With PBEsol+DMFT, we obtain for the Co2TlSe2(101) surface (I4/mmm) (slab thickness = 7.3 Å) a largest local d moment surviving at long times in the paramagnet of 0.783 μB, a max. d-shell μ_inst of 1.566 μB and a quasiparticle mass enhancement 1/Z of 1.978.